YPSe4 [P-1, #2] by r²SCAN+rVV10 -> electron mass within layers 0.62 m_e, electron density of states mass 1.4 m_e, effective density of conduction states at 300 K 4e+19 per cm³, distance to the next conduction band 0.55 eV, hole mass 1.6 m_e, hole mass within layers 1.4 m_e
CaPb2O2Br2 [C2/m, #12] by r²SCAN+rVV10 shifted to the HSE06 gap -> refractive index at 589 nm (at 57° from c) 2.15, refractive index at 589 nm (at 22° from a) 2.19, refractive index at 589 nm (along b) 2.22
CuZn5 [Pmma, #51] by r2SCAN -> mean Bader basin volume (Cu) 13.2 Å³, mean Bader basin volume (Zn) 13.5 Å³
Th2Fe17H3 [R-3m] by r2SCAN -> formation energy -0.04 eV/atom
La2ScPd4Ga3 [P-4m2, #115] by r2SCAN -> bulk modulus 98 GPa
YMg9Zn3 [C2/m, #12] by r2SCAN -> resistivity times mean free path along worst axis 22.7 ×10⁻¹⁶ Ω m²
La3Ga2 [P4/mbm, #127] by r2SCAN -> permittivity at 633 nm (ε1) -4.7, permittivity at 633 nm (ε2) 15
Na2BaPuBr8 [P2/m, #10] by r²SCAN+rVV10 shifted to the HSE06 gap -> refractive index at 589 nm (at 32° from c) 1.88, refractive index at 589 nm (at 34° from a) 2.01, refractive index at 589 nm (along b) 2.05
Y4Co2Ga5 [P2/m, #10] by r2SCAN -> log moment slope with log volume 1.22, hydrostatic bulk modulus 73.3 GPa
Rb2ScPuTe4 [P2/m, #10] by r²SCAN+rVV10 -> sizes of spin moments (with spin-orbit coupling, Pu) 4.78 μB
Ni2GaGe3 [C2221] by r2SCAN -> volume 14.5 Å³/atom
Y6In2O [Fm-3m, #225] by r2SCAN -> absorption of a small sphere in water (400 to 700 nm) 24 μm²/μm³, absorption of a small sphere in water (700 to 1350 nm) 5.1 μm²/μm³
La2PtAs [Cmcm] by r²SCAN+rVV10 -> states at Fermi level with spin-orbit coupling 0.58 per eV per atom
CsLiSO4 [P21/c] by r2SCAN -> field gradient Vzz (Cs) 1.27 ×10²¹ V/m², field gradient's asymmetry (Cs) 0.81, quadrupole coupling size (Cs) 0.105 MHz, highest NQR line (Cs) 0.021 MHz, field gradient Vzz (Li) 0.041 ×10²¹ V/m², field gradient's asymmetry (Li) 0.80
SrGaSbO [P63mc] by r2SCAN -> field gradient Vzz (O) 6.14 ×10²¹ V/m², field gradient's asymmetry (O) 0.00, quadrupole coupling size (O) 3.80 MHz, highest NQR line (O) 1.14 MHz
Ra2VSe4 [P21/m, #11] by r²SCAN+rVV10 -> electrons per atom (filled shells, V 3d) 3.7, band centre from the valence band top (filled shells, V 3d) -2.52 eV, electrons per atom (filled shells, Se 4p) 5.0, band centre from the valence band top (filled shells, Se 4p) -2.65 eV
TbCoGa5 [P4/mmm, #123] by r2SCAN -> states at the Fermi level 0.26 per eV per atom
CoNi3P2 [Ibam, #72] by r2SCAN -> resistivity times mean free path along worst axis 27.0 ×10⁻¹⁶ Ω m²
KAgUCl6 [P-31c] by r²SCAN+U -> magnetisation 0.081 T
Li3Fe4CrO8 [C2/m, #12] by HSE06 -> calculated least direct gap 0.80 eV
CsLiTeI6 [P312] by r²SCAN+rVV10 -> nearest neighbours (Li–I) 2.94 Å, nearest neighbours (Te–I) 2.96 Å, nearest neighbours (Cs–I) 3.78 Å
pure-silica chabazite (silicon dioxide) [R-3m, #166] by HSE06 -> calculated band gap 7.55 eV [expt.: SiO2 (amorphous, fused silica): band gap = 9.0 eV (298 K)]
ZnCN3H6I3 [P1, #1] by r²SCAN+rVV10 -> electron density of states mass 0.39 m_e, effective density of conduction states at 300 K 6.1e+18 per cm³, distance to the next conduction band 1.54 eV, hole mass 1.2 m_e, hole density of states mass 4.1 m_e, effective density of valence states at 300 K 2.1e+20 per cm³
KRhO2 [P63/mmc, #194] by r2SCAN -> electrons per atom (filled shells, K 3p) 5.9, band centre from the valence band top (filled shells, K 3p) -14.10 eV, electrons per atom (filled shells, Rh 4d) 7.3, band centre from the valence band top (filled shells, Rh 4d) -2.39 eV, electrons per atom (filled shells, O 2p) 4.9, band centre from the valence band top (filled shells, O 2p) -4.26 eV